Calculated properties

InGaAl3P5 in R3m, (11-20) surface, 5.9 Å film | PET-OMat-S (machine-learned potential) | surface energy: 0.8 J/m^2
Pt4ZnAl3 in I4/mmm, (100) surface, 6.0 Å film | r2SCAN | surface energy: 1.6 J/m^2
(10-11) Sr6Rh2Ag surface in P-31m, 9.5 Å film | HSE06 (remark: doubtful: it includes the strain energy of another functional's geometry) | surface energy: 0.4 J/m^2
(0 0 1) CaZnSn surface in Pnma, 4.0 Å film | PBEsol | surface energy: 0.8 J/m^2
(11-20) ordered Sn0.2Ge0.8Se0.4Te0.6 surface in R3m, 8.3 Å film | MACE-MPA-0 (machine-learned potential) | surface energy: 0.1 J/m^2
(11-20) MnFe surface in P-6m2, 8.5 Å film | r2SCAN (remark: doubtful: it includes the strain energy of another functional's geometry) | surface energy: 2.4 J/m^2
(0 1 0) SrCa3Zn surface in Cm, 4.1 Å film | HSE12s (remark: doubtful: it includes the strain energy of another functional's geometry) | surface energy: 0.5 J/m^2
(1 0 0) Sc2S3 surface in Fddd, 3.7 Å film | GAM | surface energy: 0.6 J/m^2
YGa3 in Pm-3m, (111) surface, 9.7 Å film | WC (remark: doubtful: it includes the strain energy of another functional's geometry) | surface energy: 1.1 J/m^2
(1 0 0) Zr4NiCu surface in I422, 9.8 Å film | PBEsol | surface energy: 2.0 J/m^2
Ta2Mo2C3 in C2/m, (001) surface, 15.6 Å film | HSE06 (remark: doubtful: it includes the strain energy of another functional's geometry) | surface energy: 2.5 J/m^2
(1 1 0) MgZrPtAg surface in F-43m, 4.6 Å film | HSE06 (remark: doubtful: it includes the strain energy of another functional's geometry) | surface energy: 1.3 J/m^2
(1 1 0) SrPo surface in Fm-3m, 11.9 Å film | rev-vdW-DF2 (remark: doubtful: it includes the strain energy of another functional's geometry) | surface energy: 0.7 J/m^2
(0 0 1) CsAuSe2S surface in C2/c, 14.1 Å film | r2SCAN | surface energy: 0.1 J/m^2
(1 1 0) Pt2ZnSi2 surface in C2/m, 8.2 Å film | PET-OMat-S (machine-learned potential) | surface energy: 1.2 J/m^2
(1 0 0) RhCo2Pt surface in I-4m2, 7.4 Å film | SevenNet-0 (machine-learned potential) | surface energy: 2.2 J/m^2
(0 1 0) ordered Sc0.8Ga0.2N surface in Immm, 8.9 Å film | r2SCAN | surface energy: 1.2 J/m^2
(0 1 0) SrNi2ZnF8 surface in Cmmm, 10.5 Å film | PBEsol | surface energy: 0.4 J/m^2
beta-RbCrCl3 in C2/m, (100) surface, 18.0 Å film | AM05 (remark: not the ground state; doubtful: it includes the strain energy of another functional's geometry) | surface energy: 0.1 J/m^2
(10-10) PdZn5 surface in P-62m, 12.2 Å film | PET-OMAD-S (machine-learned potential) | surface energy: 1.2 J/m^2
(0 0 1) CoPd2 surface in I4/mmm, 5.5 Å film | HSE06 (remark: doubtful: it includes the strain energy of another functional's geometry) | surface energy: 1.2 J/m^2
(11-20) RhCo surface in P-3m1, 7.8 Å film | r2SCAN | surface energy: 2.4 J/m^2
(10-10) MoPt5 surface in P-62m, 4.1 Å film | MEAM (force field) | surface energy: 2.5 J/m^2
(0 0 1) K2NiF4-type Sr2VO4 surface, 18.9 Å film | SevenNet-l3i5 (machine-learned potential) | surface energy: 0.5 J/m^2